DFT results

formula; symmetry; case; theory; result
hexagonal Pd2Si; P-62m, no. 189; +2% biaxial strain in (10-10), no Poisson relaxation; HISS; "electronic DOS in a window of about ±0.2 eV centered on the Fermi energy 0.160 states/eV per atom; E_strain 13.60 meV atom⁻¹; mean in-plane stress σ∥ (positive = tensile) 7.377 GPa"
hexagonal Cr2MoVN4; P-6m2, no. 187; -2.25% biaxial strain in (0001), no Poisson relaxation; optB86b-vdW; electronic DOS in a window of about ±0.2 eV centered on the Fermi energy 0.480 states/eV per atom